Computed values

| formula | symmetry | system | functional | bond length r(F–Si) in the defect centre [Å] | total spin magnetic moment [μ_B] |
|---|---|---|---|---|---|
| 4H-SiC | P6<sub>3</sub>mc, No. 186 | scandium replacing silicon next to fluorine replacing carbon, 4H polytype, charge state 0, C1 symmetry, close to Cs | r2SCAN | 1.630 | 0 |